With HSE12s, we obtain for Rh2AlSi (P4/mmm) an electronic DOS in a window of about ±0.2 eV centered on the Fermi energy of 0.240 states/eV per atom and an avg. Fermi velocity vF of 7.507 10⁵ m/s. Calculations on Si3C2Ge (I-4m2) (-3% biaxial strain in the (100) plane) with N12 yield an electronic DOS in a window of about ±0.2 eV centered on the Fermi energy of 0.152 states/eV per atom, an energy relative to the unstrained structure of 14.95 meV/atom and a mean in-plane stress σ∥ (positive = tensile) of -4.589 GPa. With GGA-PBEsol, we obtain for IrTiAs (P-62m) an electronic DOS in a window of about ±0.2 eV centered on the Fermi energy of 0.812 states/eV per atom, a Hill shear modulus of 77.12 GPa, a VRH Young's modulus of 206.7 GPa, an elastic constant C11 of 344.7 GPa, an elastic constant C12 of 173.3 GPa and an elastic constant C13 of 160.1 GPa. With MS-B86bl, we obtain for ZnO (P4_2/mmc) an electronic DOS in a window of about ±0.2 eV centered on the Fermi energy of 0.050 states/eV per atom. Calculations on Al2CuAg (I-4m2) with r²SCAN yield an electronic DOS in a window of about ±0.2 eV centered on the Fermi energy of 0.348 states/eV per atom, an avg. Fermi velocity vF of 8.978 10⁵ m/s, a Drude plasma energy ħω_p averaged over directions of 7.884 eV, an ωp (basal plane) of 8.132 eV, a ħω_p,c of 7.364 eV and a directionally averaged resistivity–mean free path product of 8.545 10⁻¹⁶ Ω m². Calculations on TiGe (Cmcm) with LDA yield an electronic DOS in a window of about ±0.2 eV centered on the Fermi energy of 0.517 states/eV per atom. Calculations on CoNiGa2 (P4/mmm) with r2SCAN+SOC yield an electronic DOS in a window of about ±0.2 eV centered on the Fermi energy of 0.273 states/eV per atom, a maximum local spin moment of 1.073 Bohr magnetons and a largest magnitude of the atomic orbital moment μL of 0.040 Bohr magnetons. Calculations on W3Ti2C2N3 (P-6m2) with HSE yield an electronic DOS in a window of about ±0.2 eV centered on the Fermi energy of 0.371 states/eV per atom. With GGA-PBEsol, we obtain for VCu3 (Pm-3m) (on the lattice of VIr3) an electronic DOS in a window of about ±0.2 eV centered on the Fermi energy of 0.663 states/eV per atom, an avg. Fermi velocity vF of 3.639 10⁵ m/s, a degree of spin polarisation around EF of -4.86 % and a maximum local spin moment of 2.240 Bohr magnetons. With optB88-vdW, we obtain for AlB3Sb3As (Pm) an electronic DOS in a window of about ±0.2 eV centered on the Fermi energy of 0.060 states/eV per atom. With vdW-DF2, we obtain for Zr2O (P-3m1) an electronic DOS in a window of about ±0.2 eV centered on the Fermi energy of 0.305 states/eV per atom and an avg. Fermi velocity vF of 5.331 10⁵ m/s. Calculations on Al4ZrY (F-43m) with WC yield an electronic DOS in a window of about ±0.2 eV centered on the Fermi energy of 0.371 states/eV per atom. With SOGGA, we obtain for Al3Mo2 (Fdd2) (same cell size and shape as Nb2Al3) an electronic DOS in a window of about ±0.2 eV centered on the Fermi energy of 0.768 states/eV per atom. Calculations on AlB2 (P6/mmm) with SG4 yield an electronic DOS in a window of about ±0.2 eV centered on the Fermi energy of 0.123 states/eV per atom. With r2SCAN-L, we obtain for cubic AlPt3 (+1.6% biaxial (110) strain at constant perpendicular cell length) an electronic DOS in a window of about ±0.2 eV centered on the Fermi energy of 0.758 states/eV per atom, an avg. Fermi velocity vF of 3.734 10⁵ m/s, an energy relative to the unstrained structure of 11.78 meV/atom and a mean in-plane stress σ∥ (positive = tensile) of 7.432 GPa. Calculations on SnCd4Te5 (Immm) (same cell size and shape as Pb4SnTe5) with r2SCAN+SOC yield an electronic DOS in a window of about ±0.2 eV centered on the Fermi energy of 0.202 states/eV per atom. With r2SCAN+SOC, we obtain for HfTaGaC (P-3m1) (+1% biaxial strain in the (11-20) plane) an electronic DOS in a window of about ±0.2 eV centered on the Fermi energy of 0.286 states/eV per atom, an energy relative to the unstrained structure of 3.365 meV/atom and a mean in-plane stress σ∥ (positive = tensile) of 3.558 GPa. With HSE, we obtain for PbNiRuCd (F-43m) an electronic DOS in a window of about ±0.2 eV centered on the Fermi energy of 0.415 states/eV per atom, an avg. Fermi velocity vF of 5.537 10⁵ m/s, a Hill shear modulus of 32.30 GPa, a VRH Young's modulus of 90.15 GPa, an elastic constant C11 of 158.0 GPa and an elastic constant C12 of 136.2 GPa. With LDA, we obtain for GaInB2As3Sb (Cm) an electronic DOS in a window of about ±0.2 eV centered on the Fermi energy of 0.070 states/eV per atom. Calculations on Ir2ZnGe (Fm-3m) with GGA-PBEsol yield an electronic DOS in a window of about ±0.2 eV centered on the Fermi energy of 0.390 states/eV per atom, an avg. Fermi velocity vF of 3.783 10⁵ m/s, a Hill shear modulus of 49.42 GPa, a VRH Young's modulus of 138.9 GPa, an elastic constant C11 of 281.3 GPa and an elastic constant C12 of 225.6 GPa. With GGA-PBEsol, we obtain for PdFe7 (R-3m) an electronic DOS in a window of about ±0.2 eV centered on the Fermi energy of 0.953 states/eV per atom, a degree of spin polarisation around EF of -22.71 %, a Hill shear modulus of 81.53 GPa, a VRH Young's modulus of 211.7 GPa, an elastic constant C11 of 292.6 GPa and an elastic constant C12 of 116.4 GPa. Calculations on AlAu2 (P6_3/mmc) with LDA yield an electronic DOS in a window of about ±0.2 eV centered on the Fermi energy of 0.281 states/eV per atom. Calculations on SnTaSe2 (P-6m2) with SCAN+rVV10 yield an electronic DOS in a window of about ±0.2 eV centered on the Fermi energy of 0.349 states/eV per atom and an avg. Fermi velocity vF of 5.586 10⁵ m/s. Calculations on In2Ti6O (P4/mmm) with rev-vdW-DF2 yield an electronic DOS in a window of about ±0.2 eV centered on the Fermi energy of 1.220 states/eV per atom. With r²SCAN, we obtain for Cu4TiLi (F-43m) (same cell size and shape as LiZrCu4) an electronic DOS in a window of about ±0.2 eV centered on the Fermi energy of 0.739 states/eV per atom. With LDA, we obtain for TiCu2Sb (P4/mmm) an electronic DOS in a window of about ±0.2 eV centered on the Fermi energy of 0.459 states/eV per atom and an avg. Fermi velocity vF of 4.485 10⁵ m/s. Calculations on Ni2RuMo (I4/mmm) with r²SCAN yield an electronic DOS in a window of about ±0.2 eV centered on the Fermi energy of 1.282 states/eV per atom, an avg. Fermi velocity vF of 2.640 10⁵ m/s, a Drude plasma energy ħω_p averaged over directions of 5.170 eV, an ωp (basal plane) of 5.223 eV, a ħω_p,c of 5.062 eV and a directionally averaged resistivity–mean free path product of 5.863 10⁻¹⁶ Ω m². Calculations on AlZnRhIr (F-43m) with r²SCAN yield an electronic DOS in a window of about ±0.2 eV centered on the Fermi energy of 0.237 states/eV per atom and an avg. Fermi velocity vF of 9.661 10⁵ m/s. With OFR2, we obtain for NbMo5 (Cmmm) an electronic DOS in a window of about ±0.2 eV centered on the Fermi energy of 0.524 states/eV per atom. With r²SCAN, we obtain for Al4InPtY (P4/mmm) an electronic DOS in a window of about ±0.2 eV centered on the Fermi energy of 0.349 states/eV per atom. With PBEsol+SOC, we obtain for CoCa2O3 (P-3m1) an electronic DOS in a window of about ±0.2 eV centered on the Fermi energy of 0.756 states/eV per atom, a maximum local spin moment of 2.536 Bohr magnetons and a largest magnitude of the atomic orbital moment μL of 0.246 Bohr magnetons. With LDA, we obtain for Sn2SSe2Te (P3m1) an electronic DOS in a window of about ±0.2 eV centered on the Fermi energy of 0.238 states/eV per atom.